Simulation summary

Within r²SCAN ΔSCF on r²SCAN+rVV10 geometries, a surface S atom (bonded to 2 H; donating an H bond to S; 1.6 Å above the adsorbate-free surface's top heavy atom) beside reacted aniline (bonded to the surface, from which H2S came loose) on sphalerite-type ZnS(110) with one H2S for each top-layer Zn, one third of them dissociated into SH and H (adsorbed at an areal density of 0.82/nm²) (remark: its lab check passed, but had no case like this; the surface is metastable, as it has a lower form; other products may be lower) is found to have a S 2p3/2 binding energy (referenced to the vacuum level of the adsorbate-free surface, calibrated to one measured line) of 168.24 eV, a XPS chemical shift of S 2p3/2 from the substrate component of 1.87 eV, an initial-state contribution to the substrate-referenced sulfur 2p3/2 binding-energy shift of 0.20 eV and a final-state relaxation term in BE(S 2p3/2) − BE(substrate S 2p3/2) of 1.67 eV.
An S atom (bonded to 2 Si and Ti of the surface) of reacted SOCl2 (split into S (on Si and Ti), O (on Si and Ti) and 2 × Cl (on Ti)) on clean C54 TiSi2(001) surface (adsorbed at an areal density of 0.64/nm²) was studied in r²SCAN ΔSCF on r²SCAN+rVV10 geometries (remark: its lab check passed, but had no case like this; the thin slab distorts; the surface is metastable, as it has a lower form; other products may be lower), where its S 2p3/2 core-level binding energy (CLBE, Fermi-level reference, aligned to one measured peak) equals 162.15 eV.
Within PBEsol ΔSCF on r²SCAN+rVV10 geometries, an S atom (bonded to Ta of the surface) of reacted SF4 (split into S (on Ta) and 4 × F (on Ta)) on distorted cubic TaN(100) without adsorbates (adsorbed at an areal density of 0.65/nm²) (remark: its lab check passed, but had no case like this; the thin slab distorts; the surface is metastable, as it has a lower form; the slab is probably too thin, so it may be 0.4 eV off; other products may be lower) is found to have a S 2p3/2 core-level binding energy (CLBE, Fermi-level reference, aligned to one measured peak) of 160.89 eV.